Calculated properties

Cd4HgTe5 (R3m), +0.8% biaxial strain in the (0001) plane by revPBE => energy relative to the unstrained cell 0.733 meV/atom, mean in-plane stress, positive in tension 0.422 GPa
BaNi2AsSb (I4mm, tetragonal), under uniaxial strain of +1.5% in the [001] direction by MACE-MPA-0 (machine-learned potential) => energy relative to the unstrained cell 0.653 meV/atom, uniaxial stress, positive in tension 0.636 GPa
AlAsS2Se2 (P-4, tetragonal), under uniaxial strain of -1% in the [110] direction by PBE+D3(BJ) => energy relative to the unstrained cell 0.068 meV/atom, uniaxial stress, positive in tension -0.083 GPa
Sc3AlN4 (R-3m, rhombohedral), -0.75% (10-10) biaxial strain by PBEsol => energy relative to the unstrained cell 2.036 meV/atom, mean in-plane stress, positive in tension -3.857 GPa
Sr2ZrSnO6 (I4/m, tetragonal), +1.5% (100) biaxial strain by rigid-ion Morse (force field) => energy relative to the unstrained cell 5.831 meV/atom, mean in-plane stress, positive in tension 4.420 GPa
YSc2AlN4 (Cm, monoclinic), -1% (001) biaxial strain by PBEsol => energy relative to the unstrained cell 2.189 meV/atom, mean in-plane stress, positive in tension -3.230 GPa
V2SiN2S2 (P-6m2), -2.4% biaxial strain in the (0001) plane by MACE-MPA-0 (machine-learned potential) => energy relative to the unstrained cell 17.07 meV/atom, mean in-plane stress, positive in tension -10.25 GPa
α-plumbous oxide (P4/nmm, tetragonal), (001)-plane biaxial strain: -1.5%, cell clamped out of plane by PBE+D3(BJ) => energy relative to the unstrained cell 4.088 meV/atom, mean in-plane stress, positive in tension -2.134 GPa
Cs2Zn3ZrF12 (R-3m, rhombohedral), +1.2% (0001) biaxial strain by LDA => energy relative to the unstrained cell 1.463 meV/atom, mean in-plane stress, positive in tension 1.232 GPa
GaAl2 (P-3m1, trigonal), under uniaxial strain of +1.5% in the [0001] direction by PET-OMAD-S (machine-learned potential) => energy relative to the unstrained cell 0.798 meV/atom, uniaxial stress, positive in tension 0.995 GPa
cubic strontium titanium oxide, +1.5% (001) biaxial strain by PBE => energy relative to the unstrained cell 5.676 meV/atom, mean in-plane stress, positive in tension 4.863 GPa
YGaAl2N4 (P3m1, trigonal), under uniaxial strain of -3% in the [0001] direction by PET-OMat-S+D3(BJ) (machine-learned potential) => energy relative to the unstrained cell 8.203 meV/atom, uniaxial stress, positive in tension -6.689 GPa
Pb3Se2Te (Immm, orthorhombic), under uniaxial strain of -0.8% in the [010] direction by GFN1-xTB (tight binding) => energy relative to the unstrained cell 1.703 meV/atom, uniaxial stress, positive in tension -2.495 GPa
TiReGe (P-62m, hexagonal), under uniaxial strain of +2% in the [11-20] direction by SevenNet-0 (machine-learned potential) => energy relative to the unstrained cell 1.751 meV/atom, uniaxial stress, positive in tension 1.769 GPa
arsenic(III) selenide, ultrathin sheet, uniaxial strain εxx = -1.2%, x ∥ shortest lattice vector by LDA => energy relative to the unstrained cell 1.190 meV/atom, uniaxial stress, positive in tension -0.816 N/m
Sc3InN4 (R-3m, rhombohedral), under uniaxial strain of -3% in the [0001] direction by PBEsol => energy relative to the unstrained cell 11.78 meV/atom, uniaxial stress, positive in tension -10.59 GPa
Al3GaN2As2 (Fmm2), +3% shear strain between [001] and [010] by PET-OMat-S (machine-learned potential) => energy relative to the unstrained cell 3.002 meV/atom, shear stress 1.931 GPa
In5AlP6 (P-4m2, tetragonal), under uniaxial strain of -1.2% in the [001] direction by GFN1-xTB (tight binding) => energy relative to the unstrained cell 0.514 meV/atom, uniaxial stress, positive in tension -0.533 GPa
GaAl3P3As (Cm, monoclinic), (001)-plane biaxial strain: +2%, cell clamped out of plane by GFN1-xTB (tight binding) => energy relative to the unstrained cell 7.996 meV/atom, mean in-plane stress, positive in tension 2.823 GPa
Y3Ir2Ga2Sb2 (C2/m, monoclinic), under uniaxial strain of +1.5% in the [001] direction by SevenNet-0 (machine-learned potential) => energy relative to the unstrained cell 0.911 meV/atom, uniaxial stress, positive in tension 0.906 GPa
TiSiO4 (P63mc), +1% biaxial strain in the (0001) plane, other dimensions held by PBE => energy relative to the unstrained cell 3.130 meV/atom, mean in-plane stress, positive in tension 2.345 GPa
PbSnO2, ultrathin sheet, uniaxial ΔL/L0 = +2% along the in-plane direction orthogonal to a shortest lattice vector by MACE-MPA-0 (machine-learned potential) => energy relative to the unstrained cell 0.484 meV/atom, uniaxial stress, positive in tension 0.178 N/m
alpha-anhydrous magnesium chloride, -1.2% (0001) biaxial strain by MACE-MPA-0+D3(BJ) (machine-learned potential) => energy relative to the unstrained cell 1.979 meV/atom, mean in-plane stress, positive in tension -1.226 GPa
Mg2Zn3O5 (I-4m2, tetragonal), under uniaxial strain of +0.75% in the [001] direction by rigid-ion Morse (force field) => energy relative to the unstrained cell 0.084 meV/atom, uniaxial stress, positive in tension 0.312 GPa
TiTaSi4 (P21/m, monoclinic), +0.5% (001) biaxial strain by PET-OMAD-S (machine-learned potential) => energy relative to the unstrained cell 0.493 meV/atom, mean in-plane stress, positive in tension 1.106 GPa
SrCa3Zn2N4 (Amm2, orthorhombic), +0.75% (001) biaxial strain by SevenNet-0 (machine-learned potential) => energy relative to the unstrained cell 0.737 meV/atom, mean in-plane stress, positive in tension 0.904 GPa
B1 yttrium(III) nitride, +0.8% (001) biaxial strain by LDA => energy relative to the unstrained cell 2.227 meV/atom, mean in-plane stress, positive in tension 3.140 GPa
CdTiPAs (R3m), -1% biaxial strain in the (0001) plane by PBEsol => energy relative to the unstrained cell 1.376 meV/atom, mean in-plane stress, positive in tension -0.812 GPa
BaPbTi2O6 (Imm2), -1.5% biaxial strain in the (001) plane by r2SCAN => energy relative to the unstrained cell 6.208 meV/atom, mean in-plane stress, positive in tension -5.320 GPa
aluminium hydride (R-3c, rhombohedral), under uniaxial strain of +2% in the [0001] direction, other dimensions fixed by r2SCAN => energy relative to the unstrained cell 0.596 meV/atom, uniaxial stress, positive in tension 2.554 GPa
InAl3As4 (R3m, rhombohedral), -1.6% (0001) biaxial strain by SevenNet-l3i5 (machine-learned potential) => energy relative to the unstrained cell 4.883 meV/atom, mean in-plane stress, positive in tension -1.969 GPa
Sr2PdO3 (Immm, orthorhombic), +1.5% (100) biaxial strain by r2SCAN => energy relative to the unstrained cell 5.971 meV/atom, mean in-plane stress, positive in tension 4.322 GPa